DFT results

β-Si₃N₄(0001) bearing 6.0 NH₂ groups and 6.0 NH groups per nm², reaction N-H* + Mo(NtBu)2(NMe2)2 → N-Mo(NtBu)2(NMe2)* + HNMe2 (first ligand exchange), 1.50 nm² cell
functional: r2SCAN+rVV10
remark: this method missed its lab check on barriers
activation barrier (from the adsorbed state): 0.83 eV
transition-state energy (relative to the separated reactants): 0.03 eV
reverse barrier (from the adsorbed products): 0.59 eV

Si(111), with one H on each top Si atom, etch step (*Si)SiH2F + HCl(g) → *SiH + SiH2ClF(g) (HCl breaking the last Si-Si back bond), 1.15 nm² cell
functional: ωB97M-V//r2SCAN+rVV10
remark: r2SCAN+rVV10 missed its lab check on barriers
activation barrier (from the adsorbed state): 1.44 eV
transition-state energy (relative to the separated reactants): 1.22 eV
reverse barrier (from the adsorbed products): 2.27 eV

amorphous SiO₂ slab terminated with OH at an areal density of 4.1 nm⁻², etch step (*O)SiF3 + HBr(g) → *OH + SiBrF3(g) (HBr breaking the last Si-O back bond; once the site has reacted with 2 HF), at the Si that starts bonded to F at 1.56, F at 1.57, F at 1.57 and O at 1.60 Å, whose 1.60 Å bond breaks, 1.45 nm² cell
functional: HSE06-D3(BJ)//r2SCAN+rVV10 with a CCSD(T) cluster correction
remark: r2SCAN+rVV10 missed its lab check on barriers; a lower path may exist; one patch of a glass that a learned potential made; one site of one small amorphous model; the surface is metastable, as it has a lower form
activation barrier (from the adsorbed state): 1.46 eV
transition-state energy (relative to the separated reactants): 1.07 eV
reverse barrier (from the adsorbed products): 0.83 eV